Task: estimate the r2SCAN result for triclinic Ba₂(C₃O₃N₃)(OCN) (P-1).
Answer: electron density of states mass 2.9 m_e, effective density of conduction states at 300 K 1.2e+20 per cm³, distance to the next conduction band 0.25 eV, hole mass 19 m_e, hole density of states mass 15 m_e and effective density of valence states at 300 K 1.5e+21 per cm³